Computed values

According to GGA-PBEsol, a (001) film of TiScSi (about 7 Å thick (on the ordered crystal's own axes)) has a work function of 3.2 eV.

At the r²SCAN level, neutral Li at an interstitial site in Zn4CdSe4Te (space group No. 8) (30-atom cell, from the pure elements) shows a formation energy of 0.2 eV.

At the r²SCAN level, Co5Ti3 (space group No. 65) (remark: doubtful: it relaxed to a cell whose proportions differ from the given one's by over 8%) shows a density of states within about 0.4 eV of the Fermi level of 0.736 states/eV per atom, a spin polarisation near the Fermi level of -1.02 % and a largest spin moment on one atom of 1.550 μB.

According to GGA-PBEsol, a neutral missing Au atom (site 3 of 4) in InAu4Si (space group No. 2) (36-atom cell) (remark: doubtful: a reported test of magnetic order or of stability may not show what is said of it) has a largest shift of a host atom of 0.986 Å.

According to HSEsol, Cs2PoI6 (space group No. 225) has a calculated smallest direct gap of 2.663 eV.

According to GGA-PBEsol, a (110)-oriented surface of IrV2Ti (space group No. 40) (9.8 Å film) has a density of states within about 0.2 eV of the Fermi level of 1.194 states/eV per atom.

At the r²SCAN level, Te at the Sb position in GaInAsSb (space group No. 17) (1 in 8) shows a substitution energy of 0.1 eV.

At the r²SCAN level, a neutral missing B atom in PbB2ZrO6 (space group No. 148) (30-atom cell, from the pure elements) shows a formation energy of 10.2 eV.

At the GGA-PBEsol level, Rb at the Ba position in RuLaMgBaO6 (space group No. 82) (1 in 4) (remark: not the ground state) shows a net spin moment of the cell of 11 μB and a largest spin moment on one atom of 1.439 μB.

At the r2SCAN+D3(BJ) level, tantalum pentoxide (space group No. 65) shows a calculated widest gap near the Fermi level of 2.702 eV and a calculated gap between filled and empty levels of 2.702 eV. Measurements on Ta2O5 (phase not stated) find a band gap of 4.0 eV (approximate).

At the HSE level, the (001) surface of LiTlHgTe2 (space group C2/m) (9.1 Å film) shows a surface energy of 0.1 J/m².

According to GGA-PBEsol, a (100)-oriented surface of BiPr2O2 (space group No. 139) (5.9 Å film) has a spin polarisation near the Fermi level of 94.13 % and a largest spin moment on one atom of 1.855 μB.

According to optB88-vdW, a (110)-oriented surface of Ni2LiSi (space group No. 225) (3.9 Å film) has a work function of 3.7 eV.

At the HISS level, a (010) film of strontium tungstate (about 12 Å thick (on the ordered crystal's own axes), with Se for the outermost O) shows an ionization energy of 6.5 eV.

At the r²SCAN level, vanadium at the Mo position in AlMoW2 (space group No. 40) (1 in 8) shows a density of states within about 0.4 eV of the Fermi level of 0.372 states/eV per atom.

According to HSE, a (110)-oriented surface of Cu4PdY5 (space group No. 123) (4.9 Å film) has a work function of 3.1 eV.

According to sX-LDA, neutral F at an interstitial site in rhombohedral lithium niobate (space group No. 161) (40-atom cell) (remark: doubtful) has a calculated widest gap near the Fermi level of 3.000 eV. When undoped LiNbO3 (R3c) is measured, the band gap is 4.0 eV (approximate value).

According to GGA-PBEsol, Ir2V6TiZr3 (space group No. 160) has a bulk modulus of 193 GPa.

According to GGA-PBEsol, a (001)-oriented surface of Mo3Nb2Ta (space group No. 51) (9.6 Å film) has a density of states within about 0.2 eV of the Fermi level of 1.244 states/eV per atom.

At the GGA-PBEsol level, Tl at the Al position in AlMgB4 (space group No. 191) (1 in 4) shows a substitution energy of 5.1 eV.

At the HSEsol level, vanadium at the Ti position (next to 8 Ir and 4 Ti) in Ir6MnTi5 (space group No. 10) (1 in 10) (remark: not the ground state) shows a density of states within about 0.4 eV of the Fermi level of 0.281 states/eV per atom, a spin polarisation near the Fermi level of 3.41 %, a net spin moment of the cell of 11.05 μB and a largest spin moment on one atom of 4.246 μB.

According to BEEF-vdW, Zn2Rh3Mo (space group No. 123) has a calculated band gap of 0.0 eV.

At the GGA-PBEsol level, a (010)-oriented surface of HgCd3SeTe3 (space group No. 8) (4.5 Å film) shows an ionization energy of 5.4 eV.

According to r²SCAN, Br at the Cl position in InMgCl3 (space group No. 221) (1 in 24) (remark: doubtful: the cell's symmetry or starting geometry may have kept it from a lower structure) has a mean distance from the doped site to its 2 nearest neighbours of 2.605 Å and a change in volume per atom of 0.864 %.